Computed values

- NiAl4Si (P4/mmm): r²SCAN formation energy -0.3 eV per atom
- InAl2N3 (Imm2): PET-OMat-S (machine-learned potential) formation energy -0.9 eV per atom
- MgCu2SnTe4 (P-42m): GGA-PBEsol formation energy -0.3 eV per atom
- caesium hexafluoroosmate(V) (R-3m): r2SCAN+D3(BJ) formation energy -2.4 eV per atom
- MoNi (P4/nmm): r2SCAN+rVV10 formation energy 0.1 eV per atom
- NiRh2Al3 (P-3m1): DFT-LDA formation energy -0.9 eV per atom
- ScLiGaAl (Pmmm): MS-PBEl (remark: doubtful: it includes the strain energy of another functional's geometry) formation energy -0.4 eV per atom
- NaCa2PO (P4/mmm): WC formation energy -1.8 eV per atom
- LiAgRuH6 (P-6m2): GGA-PBEsol formation energy 0.2 eV per atom
- LaAlSe2 (P21/m): TPSS formation energy -1.4 eV per atom
- CaAgZn2 (R3m): DFT-LDA formation energy -0.2 eV per atom
- Au2AgZn (Pm): HSE formation energy -0.1 eV per atom
- CsZnAs (P-6m2): HSE formation energy -0.5 eV per atom
- β-LiRhO2: TPSS (remark: doubtful: it includes the strain energy of another functional's geometry) formation energy -1.3 eV per atom
- In2GaPSb2 (P-4m2): SOGGA11 formation energy 0.0 eV per atom
- CsKWO2F4 (Cm): GGA-PBEsol formation energy -2.6 eV per atom